| formula | symmetry | case | functional | computed E_gap [eV] | expt. |
|---|---|---|---|---|---|
| Mg2NiRhSb2(010) surface | Ibam | 6.2 Å film | PBEsol+DMFT | 0.00 | - |
| BaNiO6SrU | F-43m | - | HISS | 4.26 | - |
| InGa3As4 | Amm2 | - | DFT (LDA) | 0.00 | In0.25Ga0.75As (alloy, F-43m): band gap 1.18 eV (film, strained on GaAs, optical measurement) |
| Mo2NbSSe5 | Cm | - | HSE06+D3(BJ) | 0.00 | - |
| Mo2SSeTe2 | Cm | 2D slab, 3 layers | HSE06+D3 | 1.39 | - |
| As4BrCa8ClI2 | P2/m | - | PBE0-1/3 | 3.45 | - |
| CoPd | - | (0001) surface slab, about 8 Å thick ({111} on the underlying cubic axes), with Ag for the outermost Pd | DFT (LDA) | 0.00 | - |
| Ti4SiC2S | P-6m2 | (11-20) surface, 6.2 Å film | DFT-r2SCAN | 0.00 | - |